Simulation summary

Crystal; Space group; Functional; Result; experiment
Mn₃Pa₂O₈; C2/m, monoclinic; HSE; "computed direct band gap 2.71 eV; bandgap calculated with spin–orbit coupling (SOC) 2.55 eV"; -
C₈F₈; I4₁/a, tetragonal; HSE; "computed direct band gap 5.59 eV; bandgap calculated with spin–orbit coupling (SOC) 5.55 eV"; C8F8 (fluorographene): optical gap 3.8 eV (298 K, sheets dispersed in acetone, band-to-band emission peak, photoluminescence)
K₃Na₂SnP₃; Cmce, orthorhombic; HSE; "computed direct band gap 1.84 eV; bandgap calculated with spin–orbit coupling (SOC) 1.83 eV; computed direct gap Eg,dir with spin-orbit coupling included 1.84 eV"; -
ScF3; P6/mmm; GW (G0W0@r²SCAN); "computed direct band gap 12.07 eV; Z(VBM) 0.79; spectral weight of the quasiparticle peak at the CBM 0.82"; -
CdPaPuO₆; P4₂nm, tetragonal; HSE; computed direct band gap 3.01 eV; -
Cs3(B12H12)Cl; R-3m; HSE; "computed direct band gap 6.38 eV; bandgap calculated with spin–orbit coupling (SOC) 6.35 eV"; -
NaPb2MoF8; P2/m; r²SCAN+U; "computed direct band gap 3.46 eV; bandgap calculated with spin–orbit coupling (SOC) 3.18 eV"; -
C₁₆H₁₄FeN₆S₄; P-1, triclinic; HSE; computed direct band gap 2.29 eV; -